First-principles data

Crystal	Case	Functional	Ga-N Wiberg bond order (bond to the leaving group)	Intrinsic atomic orbital charge on the central Ga [e]	Intrinsic atomic orbital charge on the leaving N [e]
second TS in the aqueous Ga-N bond-breaking reaction between HCl and the GaCl2(H2O)-NHGa(OH)2(H2O) cluster model of GaN	3 further explicit waters, etchant at 1 mol/L, its parts already together, a path on which the metal first binds the new group; at this point: Ga-N breaks	ωB97M-V/SMD//B3LYP-D4	0.07	0.90	-1.00